Calculated properties

## N_i point defect near the interface of a-HfO$_2$ on a-In$_3$GaZn$_2$O$_8$, 0.6 Å into the amorphous In3GaZn2O8 from interface 2, bonded to 2 O at charge +3, bonded to 2 Hf + 1 In + 1 O at charge -1
TASK results
remark: one site in one model; a metastable level in HSE06; the glass itself may hold the carrier; includes a wider rearrangement of the stack; not converged with the cell's size; the same calculation in HSE06 missed its lab check
E(+2/0) − E$_V$, with E$_V$ of amorphous In$_3$GaZn$_2$O$_8$: 0.80 eV

## O_i point defect near the interface of a-Al$_2$O$_3$ on a-In$_3$GaZn$_2$O$_8$, 2.5 Å into the amorphous In3GaZn2O8 from interface 2, bonded to 1 Ga + 2 In + 1 Zn at charge +1, bonded to 3 In + 1 Zn at charge -2
HISS results
remark: one site in one model; the defect moves or rebonds away from this site; the same calculation in HSE06 missed its lab check
E(+1/0) − E$_V$, with E$_V$ of amorphous In$_3$GaZn$_2$O$_8$: 1.25 eV